We ran DFT (r2SCAN) on Al4Bi3Sb (P-43m, No. 215) and found that its theoretical Eg^dir is 0.546 eV.
We ran r²SCAN+SOC on Cd2S5SeZn4 (P1, No. 1) (+2% uniaxial deformation along [001]) and found that its theoretical Eg^dir is 1.924 eV.